Calculated properties

Formula	Space group	Functional	Electron mobility along c [cm²/(V s)]
HoTlS2	R-3m, rhombohedral	PBEsol, with HSE06's band energies	23